Computed values

AuPt₂Mg₃ in P4/mmm, no. 123 | rev-vdW-DF2 | average DOS within approximately ±0.4 eV of the Fermi level 0.259 states/eV per atom
Nb₃CN₂ in P2₁, no. 4 | DFT-HSE06 | average DOS within approximately ±0.4 eV of the Fermi level 0.276 states/eV per atom
Ti₄Zr₂HfN₇ in R3m, no. 160, B incorporated on the N sublattice (site 7 of 7), 4.76% B-doped | MS-B86bl | average DOS within approximately ±0.4 eV of the Fermi level 0.359 states/eV per atom
CoPt3Cu4 in P-1 | r²SCAN+rVV10 | average DOS within approximately ±0.4 eV of the Fermi level 0.444 states/eV per atom | spin polarization P close to the Fermi level -22.83 % | maximum spin magnetic moment on a single atom 2.093 Bohr magnetons